Compound  Case  Method  Remark  Result
crystalline Ta/ZrO₂ interface  -  r2SCAN with HSE06 band edges  a learned potential made the glass; doubtful  hole barrier 4.101 eV
Bi substituting for Ge at the interface between GaAs and the Ge(001) substrate  1.55 x 10^14 cm^-2  r2SCAN  -  segregation energy (from the interior of Ge) -0.12 eV
Pb(111)–corundum-type Al₂O₃(112̄0) interface  -  r2SCAN+rVV10 with HSE06 band edges  -  electron barrier 2.63 eV
C2/m Al₂O₃(100) on Fm3̄m Cu(100)  -  r2SCAN+rVV10  this method missed its lab check  static permittivity of the film's bulk crystal along the normal 8.03; electronic permittivity of the film's bulk crystal along the normal 3.01